Computed values

- SrZnAsF [P4/nmm]: HSE06 computed E_g^dir 1.51 eV
- Rb3AsO4 [Pnma, #62]: HSE06 computed E_g^dir 5.32 eV
- MoTeS [P63mc]: HSE06+D3 computed E_g^dir 1.85 eV, D_calc 7.29 g/cm^3, energy relative to competing phases 48 meV per atom
- Ba2NiPtO6 [P-3m1, #164]: HSE06 computed E_g^dir 2.52 eV